Formula  Space group  System  Method  Remark  Result
Ti3NbO8  P2/m, monoclinic  (100) surface plane, top layer a half layer of O, then a half layer of Ti, a half layer of O and O  r²SCAN+U  -  outward displacement of the outermost O atoms relative to the slab centre 0.12 angstrom
K2PtCl6-type rubidium hexachlorozirconate  -  (111) surface plane, top layer RbCl3, then Zr, from the bulk band edges  HSE06  -  IP 7.72 eV
SrSeO3  P21/m  Cl on O's site, site 2e at 0.83 0.25 0.89  r²SCAN with HSE06 band edges  -  no. of unpaired electrons for defect charge +1 0.00; no. of unpaired electrons for defect charge 0 1; no. of unpaired electrons for defect charge -1 0.00
Ni2FeO4  Fd-3m, cubic  (111) surface plane, top layer Ni, then Fe  r2SCAN  -  E_vac − E_F 3.48 eV
Mg(H2SO4)2(HSO4)2  P2_1/c, monoclinic  (001) surface plane, top layer O, then H (out of HO2), 2 O (out of HO2), H (out of HO), O, a half layer of S, O (out of HO), O, H (out of HO2), 2 O (out of HO2) and Mg  r²SCAN+rVV10  -  surface energy 0.41 J m⁻²
YTi2Ga4  I4/mmm  neutral Y vacancy, Y-rich  r2SCAN  -  E_form 3.33 eV
Pb2SmAl3O8  Pn-3m, cubic  Tl substituting for Pb  HSE06  The perfect crystal gains by a distortion that a defect or a carrier set off in another calculation, so it is probably unstable at 0 K, and these numbers are for the undistorted form; 4f levels left out  ε(-/+) − E_v 1.29 eV; E_c − ε(-/+) 2.79 eV
LaAgTiO4  P4/nmm  neutral O vacancy, site 2c at 0.25 0.25 0.9, O-rich  r2SCAN  -  E_form 2.03 eV
Tl2InBr5  I4mm  -  r²SCAN+rVV10  -  calculated direct band gap 3.01 eV; calculated E_g^SOC 2.82 eV
hafnon (hafnium silicate)  -  F substituting for O  HSE06  the host may rearrange around F_O(-1); shallow levels aren't counted  minimum stable charge -1 e
Sc2GeS4  Pnma, orthorhombic  (001) surface plane, top layer Ge, then S and S, from the bulk band edges  HSE06  -  EA 3.58 eV
FeAlF5  Immm, orthorhombic  (011) surface plane, top layer F, then Fe, from the bulk band edges  HSE06  -  IP 5.91 eV